formula, system, functional, remark, result
the aqueous cleavage of the Al-O bond of AlF2(H2O)-OAl(OH)2(H2O) (a cluster model of Al2O3) by OH⁻, "3 further explicit waters, etchant at 1 mol/L, hydrolysis", r2SCAN-D4/SMD//B3LYP-D4, "this method missed its lab check; the change with temperature is unreliable; the metal has fewer neighbors than in many solids, so may react far more easily than its film; the metal may hold too few waters; ωB97M-V's barriers on metals are below measured ones; forms with a further bridge, which can be much lower, were left out", log10 of the Eyring rate constant per bond (s⁻¹) at 80 °C and 1 M etchant 9.9
the gas-phase ligand exchange MoBr4 + AlH3 → MoHBr3 + AlH2Br, -, transition-state theory with Eckart tunneling on PBE0-D3(BJ)//ωB97X-D3(BJ), "not checked against measurements; in ωB97M-V at 300 °C it's limited by collisions, so only an upper bound; part of the path wasn't followed, so the barrier may be higher; overstated, as the saddle lies below the reactants", log₁₀ of the second-order rate constant (cm³ molecule⁻¹ s⁻¹) in the infinite-pressure limit at 100 °C -9.4; log₁₀ of the second-order rate constant (cm³ molecule⁻¹ s⁻¹) in the infinite-pressure limit at 200 °C -9.3; log₁₀ of the second-order rate constant (cm³ molecule⁻¹ s⁻¹) in the infinite-pressure limit at 300 °C -9.3; log₁₀ of the second-order rate constant (cm³ molecule⁻¹ s⁻¹) in the infinite-pressure limit at 400 °C -9.3
amorphous In-Ga-Zn oxide (In:Ga:Zn = 5:1:3), "In atom (bonded to 5 O at 2.06 to 2.35 Å), defect-free, quenched sample 4", LAK on r2SCAN geometries, "such values missed their lab check, which had only other elements; a learned potential made the glass", ¹¹⁵In quadrupole coupling C_Q (eQV_zz/h) 158 MHz
surface reaction Al(C2H5)2(ads) + TaI5(ads) → Al(C2H5)2I(ads) + TaI4(ads) on Al-terminated Al3Ta(110), -, optB88-vdW//rev-vdW-DF2, the same calculation in rev-vdW-DF2 missed its lab check; a lower minimum lies just before the saddle; further bonds break past the saddle; the top lies below the separated reactants or products, energy barrier measured from the isolated adsorbed reactants -0.23 eV
gas-phase dissociation WO2H(OiPr) → WO2H + OiPr, -, PBE0-D3(BJ)//ωB97X-D3(BJ), not checked against measurements, BDE at 0 K 5.03 eV
bare W(110), "O atom (bonded to Ru, and to 3 W of the surface; one of 3 alike) of intact adsorbed RuO4, coverage 0.88 per nm²", r2SCAN ΔSCF on r2SCAN+rVV10 geometries, "not checked against measurements; partly dissociated, with a bond stretched by over 18%; at best metastable, as a reacted form is lower", "O 1s binding energy plus the adsorbate-free surface's work function minus the 1s binding energy of O bonded to Ru in gaseous RuO4 -3.26 eV; initial-state contribution to the oxygen 1s chemical shift from oxygen bonded to ruthenium in RuO4 vapour, corrected by adding the adsorbate-free substrate's work function -0.43 eV; final-state relaxation contribution to the O 1s chemical shift from oxygen bonded to ruthenium in the free RuO4 molecule, vacuum-referenced by adding the adsorbate-free surface's work function -2.83 eV"
yttrium- and cerium-doped Pca2_1 HfO2 with the two dopants on 12.5% and 6.25% of the cation sites respectively and 3.12% of the O sites vacant for charge compensation, "zero external stress, one Hf26Y4Ce2O62 SQS supercell, one domain, index 1 for the long axis and 3 for the polar axis, pointing along P relative to fluorite", r2SCAN meta-GGA, not checked against measurements; the polar phase is strongly distorted, piezoelectric tensor element e33 -0.45 C/m²; piezoelectric tensor element e31 -0.22 C/m²; piezoelectric tensor element e32 -0.72 C/m²; piezoelectric tensor element e15 0.16 C/m²; piezoelectric tensor element e24 0.59 C/m²
Ru(10-15) with adsorbed cyclo-CH(CH2CH3)CH2CH2CH2CH2CH2, -, r2SCAN+rVV10//rev-vdW-DF2, the same calculation in rev-vdW-DF2 missed its lab check on binding energies, harmonic Gibbs free energy of adsorption at 10 Pa and 200 °C -0.25 eV; harmonic Gibbs free energy of adsorption at 10 Pa and 300 °C 0.02 eV; harmonic Gibbs free energy of adsorption at 10 Pa and 400 °C 0.28 eV